Calculated properties

formula, symmetry, case, theory, remark, result, measured
TiO2, Fd-3m, -, evGW0@r2SCAN, -, calculated energy gap 6.4 eV, "TiO2 (anatase, I41/amd): band gap = 3.2 eV"
SrCa2Se3, P-3m1, -, HSE06+BSE, -, n(589 nm) with excitonic effects 2.533, -
RbAsTe2, R3m, -, DFT-LDA, -, atomic volume 32 Å3/atom, -
Hf4RuCo, I422, -, DFT (PBEsol), without LO-TO splitting, maximum zone-center phonon frequency (no LO-TO splitting) 250 cm^-1, -
K2SICl3Br2, Fmm2, -, DFT (r2SCAN), -, CBM effective mass 0.43 m₀, -
LaAgNiZn, R3m, -, DFT (PBEsol), -, heat of formation -0.2 eV/atom, -
TaCuGa2, P4/mmm, -, r2SCAN+D3(BJ)-ATM, -, average DOS within approximately ±0.2 eV of the Fermi level 0.197 states/eV per atom; mean carrier speed at the Fermi energy 8.391 10⁵ m/s, -
Sc3MgO, Pm-3m, -, SevenNet-l3i5 (machine-learned potential), -, frequency of the lowest Γ-point optical mode (negative values denote imaginary frequencies) 82.90 cm^-1, -
L12 TiPt3, Pm-3m, at a pressure of 8 GPa, MEAM (force field), without LO-TO splitting, maximum zone-center phonon frequency (no LO-TO splitting) 321 cm^-1, -
TaNbW8Mo2, Cm, -, hybrid DFT (HSE06), -, calculated energy gap 0.0 eV, -
Cs4Sn4BrCl11, Pm, -, PET-OMAD-S+D3(BJ) (machine-learned potential), doubtful: the cell and its end members may not have kept one structure, "E_mix (ref. CsSnBr3 and CsSnCl3, both Pnma) -0.794 meV per atom", -
Al3PAsSb, C2221, at 1.5 GPa, DFT (PBEsol), without LO-TO splitting, maximum zone-center phonon frequency (no LO-TO splitting) 427 cm^-1, -